Computed values

When the second transition state in the aqueous cleavage of the Si-B bond of SiF3-BH3⁻ (a cluster model of boron-doped silicon) by HF (3 further explicit waters, etchant at 1 mol/L, associative path; at this point: H transfer) is calculated with ωB97M-V/SMD//B3LYP-D4, the Wiberg bond index of the Si–B bond to the leaving group is 0.91, the IAO atomic charge at the Si centre is 1.77 e and the IAO charge q(B) of the leaving atom is -0.67 e.